Calculated properties

When a shorted thin-film capacitor of wurtzite-structured Al0.67Sc0.33N(0001) with Ti-terminated TiN(111) as top and bottom electrodes (8 cation planes thick, ordered alloy with zigzag chains of the rarer cation, rock-salt TiN strained to fit the film, single domain, with Si in place of all the outermost cations at its top interface) is calculated with TASK on r2SCAN+rVV10 geometries (remark: not checked against measurements; the electrode is strained by up to 5.6%; an interface reacted; carriers spilled into the film in r2SCAN+rVV10, so barriers and fields reflect a pinned band edge, not the interface; such voltages were far off in lab checks, mostly with the wrong sign), the Vbi at D = 0 (top electron barrier minus bottom) is -0.48 V.

When a shorted capacitor of wurtzite Al0.67Sc0.33N (0001) on Pt(111) and under Pd(111) (8 cation planes thick, ordered alloy with zigzag chains of the rarer cation, fcc Pt and fcc Pd strained to fit the film, abrupt single-domain model) is calculated with r2SCAN+rVV10 (remark: not checked against measurements; such voltages were far off in lab checks, mostly with the wrong sign), the Vbi at D = 0 (top electron barrier minus bottom) is -0.06 V.

We ran LDA on r2SCAN+rVV10 geometries on a shorted capacitor of polar (Pca21) Hf0.5Zr0.5O2 (001) between W(110) electrodes (8 cation planes thick, ordered alloy, bcc W strained to fit the film, abrupt single-domain model, polarization counted from cubic fluorite, with Nb in place of the metal of the electrode's first plane at its top interface) (remark: not checked against measurements; such voltages were far off in lab checks, mostly with the wrong sign) and found that its Vbi at D = 0 (top electron barrier minus bottom) is -0.45 V.

When a shorted capacitor of polar (Pca21) HfO2 (001) between Mo(110) electrodes (8 cation planes thick, bcc Mo strained to fit the film, abrupt single-domain model, polarization counted from cubic fluorite, with 1/2 H added for each outermost cation at its top interface) is calculated with TASK on r2SCAN+rVV10 geometries (remark: not checked against measurements; such voltages were far off in lab checks, mostly with the wrong sign), the Vbi at D = 0 (top electron barrier minus bottom) is -0.11 V.

When a shorted capacitor of polar (Pca21) Hf0.5Zr0.5O2 (111) between Ru(0001) electrodes (6 cation planes thick, ordered alloy, hcp Ru strained to fit the film, abrupt single-domain model, polarization counted from cubic fluorite, with W in place of the metal of the electrode's first plane at its top interface) is calculated with PBEsol on r2SCAN+rVV10 geometries (remark: not checked against measurements; such voltages were far off in lab checks, mostly with the wrong sign), the Vbi at D = 0 (top electron barrier minus bottom) is -0.44 V.

We ran RPBE on r2SCAN+rVV10 geometries on a shorted capacitor of polar (Pca21) Hf0.5Zr0.5O2 (001) between Mo(110) electrodes (8 cation planes thick, ordered alloy, bcc Mo strained to fit the film, abrupt single-domain model, polarization counted from cubic fluorite, with Hf in place of all the outermost cations at its top interface) (remark: not checked against measurements; such voltages were far off in lab checks, mostly with the wrong sign) and found that its Vbi at D = 0 (top electron barrier minus bottom) is -0.07 V.

We ran PBEsol on r2SCAN+rVV10 geometries on a wurtzite Al0.67Sc0.33N(0001) capacitor with short-circuited Mo(110) electrodes (8 cation planes thick, ordered alloy with zigzag chains of the rarer cation, bcc Mo strained to fit the film, abrupt single-domain model, with Pt in place of the metal of the electrode's first plane at its top interface) (remark: not checked against measurements; an electrode reconstructed; such voltages were far off in lab checks, mostly with the wrong sign) and found that its Vbi at D = 0 (top electron barrier minus bottom) is 0.51 V.

When a shorted capacitor of polar (Pca21) ZrO2 (001) between W(110) electrodes (8 cation planes thick, bcc W strained to fit the film, abrupt single-domain model, polarization counted from cubic fluorite, with 1/2 N added for each outermost cation at its top interface) is calculated with TASK on r2SCAN+rVV10 geometries (remark: not checked against measurements; such voltages were far off in lab checks, mostly with the wrong sign), the Vbi at D = 0 (top electron barrier minus bottom) is -0.23 V.

We ran RPBE on r2SCAN+rVV10 geometries on a shorted capacitor of polar (Pca21) Hf0.5Zr0.5O2 (001) on Ti-ended TiN(111) and under Al(111) (8 cation planes thick, ordered alloy, rock-salt TiN and fcc Al strained to fit the film, abrupt single-domain model, polarization counted from cubic fluorite) (remark: not checked against measurements; the top electrode is strained by up to 6.9%; an electrode reconstructed; such voltages were far off in lab checks, mostly with the wrong sign) and found that its Vbi at D = 0 (top electron barrier minus bottom) is 0.77 V.

When a shorted capacitor of polar (Pca21) ZrO2 (001) between Mo(110) electrodes (8 cation planes thick, bcc Mo strained to fit the film, abrupt single-domain model, polarization counted from cubic fluorite, with 1 O removed for each outermost cation at its top interface) is calculated with TASK on r2SCAN+rVV10 geometries (remark: not checked against measurements; such voltages were far off in lab checks, mostly with the wrong sign), the Vbi at D = 0 (top electron barrier minus bottom) is -0.70 V.

When a wurtzite Al0.67Sc0.33N(0001) capacitor with short-circuited Pt(111) electrodes (8 cation planes thick, ordered alloy with zigzag chains of the rarer cation, fcc Pt strained to fit the film, abrupt single-domain model, with Ta in place of the metal of the electrode's first plane at its top interface) is calculated with TASK on r2SCAN+rVV10 geometries (remark: not checked against measurements; an electrode reconstructed; such voltages were far off in lab checks, mostly with the wrong sign), the Vbi at D = 0 (top electron barrier minus bottom) is -0.86 V.

We ran TASK on r2SCAN+rVV10 geometries on an orthorhombic (Pca2_1) Hf0.5Zr0.5O2(001) ferroelectric capacitor with O-terminated RuO2(100) electrodes at zero bias (8 cation planes thick, ordered alloy, rutile RuO2 strained to fit the film, abrupt single-domain model, polarization counted from cubic fluorite, with 1/2 O removed and 1/2 F added for each outermost cation at its top interface) (remark: not checked against measurements; an electrode reconstructed; sensitive to spin; such voltages were far off in lab checks, mostly with the wrong sign) and found that its Vbi at D = 0 (top electron barrier minus bottom) is -0.20 V.

We ran TASK on r2SCAN+rVV10 geometries on a shorted capacitor of polar (Pca21) ZrO2 (001) between Ti-ended TiN(111) electrodes (8 cation planes thick, rock-salt TiN strained to fit the film, abrupt single-domain model, polarization counted from cubic fluorite, with 1/2 O removed and 1/2 F added for each outermost cation at its top interface) (remark: not checked against measurements; a band edge is near the Fermi level in r2SCAN+rVV10, so carriers may spill into the film; electrons in the film probably pin an interface's barrier; such voltages were far off in lab checks, mostly with the wrong sign) and found that its Vbi at D = 0 (top electron barrier minus bottom) is 0.30 V.

When a tetragonal PbTiO3(001) thin film (space group P4mm) with platinum (001) top and bottom electrodes shorted together (17 cation planes thick, ending in PbO, fcc Pt strained to fit the film, abrupt single-domain model, with Ba in place of all the outermost cations at its top interface) is calculated with LDA on r2SCAN+rVV10 geometries (remark: not checked against measurements; carriers spilled into the film in r2SCAN+rVV10, so barriers and fields reflect a pinned band edge, not the interface; such voltages were far off in lab checks, mostly with the wrong sign), the Vbi at D = 0 (top electron barrier minus bottom) is -0.38 V.

We ran RPBE on r2SCAN+rVV10 geometries on a polar orthorhombic Hf0.5Zr0.5O2(001) thin film (space group Pca2_1) with silicon-terminated CoSi2(001) top and bottom electrodes shorted together (8 cation planes thick, ordered alloy, fluorite-type CoSi2 strained to fit the film, abrupt single-domain model, polarization counted from cubic fluorite, with 1/2 O added and 1/2 H added for each outermost cation at its top interface) (remark: not checked against measurements; the electrode is strained by up to 5.1%; an electrode reconstructed; electrons in the film probably pin an interface's barrier; such voltages were far off in lab checks, mostly with the wrong sign) and found that its Vbi at D = 0 (top electron barrier minus bottom) is -0.11 V.

We ran PBEsol on r2SCAN+rVV10 geometries on an orthorhombic (Pca2_1) Hf0.5Zr0.5O2(001) ferroelectric capacitor with Ti-terminated TiN(111) electrodes at zero bias (8 cation planes thick, ordered alloy, rock-salt TiN strained to fit the film, abrupt single-domain model, polarization counted from cubic fluorite, with Nb in place of the metal of the electrode's first plane at its top interface) (remark: not checked against measurements; such voltages were far off in lab checks, mostly with the wrong sign) and found that its Vbi at D = 0 (top electron barrier minus bottom) is 0.62 V.

When a shorted capacitor of wurtzite Al0.67Sc0.33N (0001) on Pt(111) and under W(110) (8 cation planes thick, ordered alloy with zigzag chains of the rarer cation, fcc Pt and bcc W strained to fit the film, abrupt single-domain model) is calculated with PBEsol on r2SCAN+rVV10 geometries (remark: not checked against measurements; an electrode reconstructed; such voltages were far off in lab checks, mostly with the wrong sign), the Vbi at D = 0 (top electron barrier minus bottom) is -0.70 V.

When a shorted capacitor of tetragonal (P4mm) BaTiO3 (001) between Pt(001) electrodes (17 cation planes thick, ending in BaO, fcc Pt strained to fit the film, abrupt single-domain model, with Pb in place of all the outermost cations at its top interface) is calculated with r2SCAN+rVV10 (remark: not checked against measurements; such voltages were far off in lab checks, mostly with the wrong sign), the Vbi at D = 0 (top electron barrier minus bottom) is -0.17 V.